HSE06 with spin–orbit coupling predicts that ZnInAsSe [R3m] has a undoped Seebeck coefficient (a, 600 K) of -370 μV/K, a undoped Seebeck coefficient (a, 900 K) of -264 μV/K, a undoped Seebeck coefficient (c, 600 K) of -772 μV/K and a undoped Seebeck coefficient (c, 900 K) of -539 μV/K.
r²SCAN gives NaSr3BiO6 [R-3c] (at a temperature of 300 K) a lattice thermal conductivity (a) of 3.4 W/(m K), a lattice thermal conductivity (b) of 3.4 W/(m K) and a lattice thermal conductivity (c) of 4.0 W/(m K).